SevenNet-0 (machine-learned potential) run on Fe2O3 (space group R-3c), (0001) surface, 8.8 Å film finished: surface energy per unit area = 1.02 J m-2 [measured: Fe2O3 (haematite, R-3c): mean surface energy = 1.357 J/m² (surface free energy in vacuo)]
PBE run on orthorhombic TiVW₂N₂ (space group Imm2, orthorhombic), (100) face, thickness t = 4.2 Å finished: density of states N(E) averaged over approximately E_F ± 0.2 eV = 0.846 states/eV per atom
GFN1-xTB (tight binding) run on MoSe₂, Nb_{Mo} defect in a sheet, 25% Nb-doped finished: theoretical maximum gap around the Fermi energy = 1.141 eV, theoretical energy gap between occupied and unoccupied states = 0.000 eV
rev-vdW-DF2 run on monoclinic Ge₄S₂SeTe (space group Pm, monoclinic) finished: cell length a = 8.698 Å, unit-cell parameter b = 3.887 Å, lattice parameter c = 11.07 Å, mass density = 4.979 g/cm³, average nearest-neighbor distance = 2.520 Å, conventional unit-cell parameter β = 91.65 degrees